Computed values

Compound, Space group, System, Theory, Result
intermetallic Co₄Pd₃Ni, "Amm2, no. 38", -3% (001) biaxial strain, PET-OMat-S (machine-learned potential), strain energy E_s 21.27 meV/atom; average of the two in-plane principal stresses (tension taken as positive) -8.802 GPa
ordered Mg₀.₇₅Zn₀.₂₅O, "P4̄3m, no. 215", "-1.5% (001) biaxial strain, out-of-plane dimension fixed", PBE+D3(BJ), strain energy E_s 4.424 meV/atom; average of the two in-plane principal stresses (tension taken as positive) -3.997 GPa
ordered Zr₀.₅Ti₀.₅O₂, "Cmmm, no. 65", -1.6% (100) biaxial strain, PBEsol, strain energy E_s 10.23 meV/atom; average of the two in-plane principal stresses (tension taken as positive) -9.129 GPa
Al₃AsSb₂, "P3m1, no. 156", "ε = +3% along [112̄0], all other strain components zero", PBE, strain energy E_s 7.090 meV/atom; stress along the uniaxial loading direction (positive for tension) 2.637 GPa